Be2Sn2As3P (C2) was studied in r2SCANh, where its computed energy band gap equals 1.5 eV.
WC-type OsB was studied in the bands' velocities (r2SCAN, with PBEsol's spin-orbit correction), where its r2SCAN plasma energy including any spin-orbit correction equals 6.51 eV.
Np2Ni3Si5 (Ibam) was studied in DFT-r2SCAN, where its modulus of elasticity in shear equals 84 GPa and its elastic modulus (E) equals 210 GPa.
Within DFT-r2SCAN, the (111) surface plane of Zn₆Ni₇Ge₂ (Fd3̄m) (nonmagnetic calculation) is found to have a surface energy per unit area of 1.7 J/m^2.
Within DFT-r2SCAN, Al₂SrLi₂Ge₂ (R3̄m) is found to have an average volume per atom of 20 A^3/atom.
Nb₂AgSe₄ (Pmc2₁) was studied in r2SCAN+rVV10, where its modulus of elasticity in shear equals 22 GPa and its elastic modulus (E) equals 60 GPa.
TiGeTe4 (Cmc21) (temperature: 300) was studied in HSE06+D3, where its BTE-calculated κ_latt in the direction of easiest heat flow at room temperature (DFT-HSE06) equals 7.41 W/m-K, its HSE06-BTE average κ_lat at room temperature with no isotope scattering equals 4.23 W/m-K, its four-phonon scattering fraction for heat-carrying phonons at room temperature (BTE, HSE06) equals 6.0 %, its MFP below which phonons contribute 50% of κ_lat at room temperature (HSE06, BTE) equals 37.5 nm, its lattice thermal conductivity along the a axis at room temperature from the Boltzmann transport equation with HSE06 equals 7.41 W/m-K and its lattice contribution to the thermal conductivity along b at room temperature (Boltzmann transport, HSE06 hybrid functional) equals 1.65 W/m-K.
Within DFT-HSE06, tetragonal Cr₂CuO₄ (I4₁/amd) is found to have a MFP below which phonons contribute 50% of κ_lat at room temperature (HSE06, BTE) of 17.6 nm, a four-phonon scattering fraction for heat-carrying phonons at room temperature (BTE, HSE06) of 7.0 % and a HSE06 isotope effect P = κ_pure/κ_nat − 1 on the lattice thermal conductivity at room temperature of 0.6 %.
AuSbF₆ (P1̄) was studied in PBE0, where its magnetic moment per atom equals 0.0 μB per atom.
Within DFT-HSE06, Ga₂MgGeN₄ (I4̄2m) is found to have a computed Eg (direct) of 3.43 eV.
Within DFT-r2SCAN, Sc5ZrCo4 (P4/mmm) is found to have a theoretical density of 5.11 g/cm^3, a formation energy with respect to competing phases of -6 meV per atom, a cohesive energy per atom of 4.74 eV per atom and a DOS(EF) of 0.44 per eV per atom.
Within derived from AMSET without the carriers' screening of phonons (r2SCAN's bands fitted to HSE06's, with spin-orbit coupling), and from the phonons' Boltzmann equation (r2SCAN+U+rVV10), ScCuBa₂O₄ (P4/mmm) is found to have a ZT_max (n-type, T = 600 K, κph scaled from 300 K) of 0.081.
Within r2SCANh, AlAgTeS (Cc) is found to have an average volume per atom of 26 A^3/atom.
The (101̄3) surface plane of MoTiN₂ (P6₃/mmc) was studied in DFT-r2SCAN, where its workfunction equals 3.5 eV.
chalcopyrite BeGeAs₂ (bands: hse06, direction: fastest, kelvin: 300, field: 100, length: 50, height: 0.6) was studied in ensemble Monte Carlo (on r2SCAN's valleys corrected by HSE06, with an input set by hand) (remark: with an input chosen by hand), where its longitudinal electron mobility (∥ E, Monte Carlo) equals 650 cm² V⁻¹ s⁻¹.
Within DFT-r2SCAN, the (213̄1) surface plane of Fe₃ZrSi₂ (P6/mmm) is found to have a workfunction of 4.2 eV.